Compound	Case	Method	Remark	BE(Hf 4f7/2) relative to E_vac of the surface prior to adsorption (single-line experimental calibration) [eV]
OH-terminated amorphous HfO2 (6.7 OH nm⁻²)	surface Hf atom (bonded to 6 O, and to F of the adsorbate; 3.1 Å below the adsorbate-free surface's top heavy atom) beside intact adsorbed SiF4, areal coverage of 0.84 per square nanometer	r2SCAN ΔSCF on r2SCAN+rVV10 geometries	its lab check passed, but had no case like this; one small patch, and a learned potential made the glass; its calibration, in a metal, may not carry over; less sure for a transition metal in a compound	21.25
SiO2 (amorphous, dried, strained and exposed Si, free OH: 1.4/nm²)	Hf atom (bonded to O and 11 C, and to O of the surface) of intact adsorbed Hf(MeCp)2Me(OMe), areal coverage of 0.69 per square nanometer	HSE06 ΔSCF on r2SCAN+rVV10 geometries	its lab check passed, but had no case like this; one small patch, and a learned potential made the glass; the surface is metastable, as it has a lower form; its calibration, in a metal, may not carry over; less sure for a transition metal in a compound	21.19